DFT results

PBEsol+SOC predicts that TiNbRuAl5 (#123) has a D(E) averaged from about 0.4 eV below to about 0.4 eV above EF of 0.651 states/eV per atom.
HSE06 predicts that Zr substituting for Sc (site 3 of 3) in YSc3Cu4 (P4/mmm) (1 in 12) (remark: doubtful: the average over energy may be far from the value at the Fermi level itself, and can even change the other way) has a D(E) averaged from about 0.4 eV below to about 0.4 eV above EF of 0.562 states/eV per atom.
r2SCAN gives Pd at the Cu position (site 1 of 7) in Ni5Cu7 (#156) (14.3% Pd doping) a D(E) averaged from about 0.4 eV below to about 0.4 eV above EF of 0.770 states/eV per atom, a spin polarization near EF of -56.10 % and a maximum site-projected spin moment of 0.779 μ_B.
r2SCAN gives L12 TiPt3 (#221) a D(E) averaged from about 0.4 eV below to about 0.4 eV above EF of 0.681 states/eV per atom.
LDA gives a neutral Te vacancy (next to 3 Ni and 1 Ti) in TiNi2Te3 (P21/m) (24-atom cell) a D(E) averaged from about 0.4 eV below to about 0.4 eV above EF of 0.799 states/eV per atom.
rev-vdW-DF2 gives Pb at the Ag position in Pd5AgSi (#123) (1 out of 4) a D(E) averaged from about 0.4 eV below to about 0.4 eV above EF of 0.499 states/eV per atom.
r2SCAN+SOC predicts that Ge at the B position (site 1 of 4) in Al3B4N6As (#160) (6.25% Ge doping) has a D(E) averaged from about 0.4 eV below to about 0.4 eV above EF of 0.057 states/eV per atom.
N12-SX gives a neutral Mg vacancy (next to 4 Ag and 10 Mg) in Mg6Ag2Ga (#164) (36 atoms/cell) a D(E) averaged from about 0.4 eV below to about 0.4 eV above EF of 0.258 states/eV per atom.
PBEsol gives a neutral Al vacancy (site 1 of 3) in ZrAl3 (#12) (32 atoms/cell) (remark: doubtful: it relaxed to a cell whose proportions differ from the given one's by over 8%) a D(E) averaged from about 0.4 eV below to about 0.4 eV above EF of 0.324 states/eV per atom.
HSE06 gives Mn at the Mo position in MoRh4 (#12) (1 out of 6) a D(E) averaged from about 0.4 eV below to about 0.4 eV above EF of 0.764 states/eV per atom, a spin polarization near EF of 0.68 %, a total magnetic moment per cell of 4.853 μ_B and a maximum site-projected spin moment of 4.280 μ_B.
r2SCAN+SOC gives Mg at the La position in rhombohedral perovskite LaCuO3 (25% Mg doping) a D(E) averaged from about 0.4 eV below to about 0.4 eV above EF of 0.263 states/eV per atom.
r2SCAN+rVV10 predicts that Sr at the Ta position in Ta2N (#162) (1 out of 18) has a D(E) averaged from about 0.4 eV below to about 0.4 eV above EF of 0.307 states/eV per atom.
r2SCAN+SOC predicts that a neutral Ti-on-Zr antisite in HfZrTi2As2 (#107) (30 atoms/cell) has a D(E) averaged from about 0.4 eV below to about 0.4 eV above EF of 0.548 states/eV per atom.
SOGGA gives N at the O position (next to 2 Sc and 2 Y) in YSc2O4 (#63) (1 out of 24) a D(E) averaged from about 0.4 eV below to about 0.4 eV above EF of 0.180 states/eV per atom.
PBEsol predicts that Pb at the Si position in Hf2ZnSi (#2) (1 out of 8) has a D(E) averaged from about 0.4 eV below to about 0.4 eV above EF of 0.570 states/eV per atom.
PBEsol predicts that W2IrCo (#123) has a D(E) averaged from about 0.4 eV below to about 0.4 eV above EF of 0.594 states/eV per atom.